First-principles data

Calculations on the neutral aluminum vacancy in V₆AlSb [Pm3̄, #200] (32-atom supercell) with vdW-DF (remark: doubtful) yield an electron spin polarization in an energy window around E_F of -4.45 %.
Calculations on Ta₂NbCo₃Ge₂Si [Amm2, #38] with PBEsol yield an electron spin polarization in an energy window around E_F of -3.64 %, a max. atomic spin moment m_s of 0.338 μ_B and a mixing enthalpy with respect to P6̄2m Nb₃Co₃Ge₂Si and P6̄2m Ta₃Co₃Ge₂Si of -1.408 meV atom⁻¹.
Calculations on a copper dopant on a cobalt site in RuCoPtNi [P4mm, #99] (Cu doping level: 25%) with PBEsol yield an electron spin polarization in an energy window around E_F of -7.80 %.
With WC, we obtain for a (110)-oriented slab of NiFe (around 10 angstroms thick, outermost iron swapped out for manganese) (remark: doubtful) an electron spin polarization in an energy window around E_F of -53.32 %.